First-principles data

Within HSE06, CaSF (space group C2/m) is found to have a ΔE<sub>f</sub> of -2.75 eV/atom.
Within optB88-vdW, In<sub>3</sub>Ca<sub>3</sub>S<sub>3</sub>ICl<sub>2</sub> (space group Cm) (remark: doubtful: it includes the strain energy of another functional's geometry) is found to have a ΔE<sub>f</sub> of -1.68 eV/atom.